LaLuO₃ in P3m1 (-2.4% (0001) biaxial strain) was studied in PBE (remark: without LO-TO splitting), where its highest-frequency Γ mode without LO–TO splitting equals 508 cm⁻¹.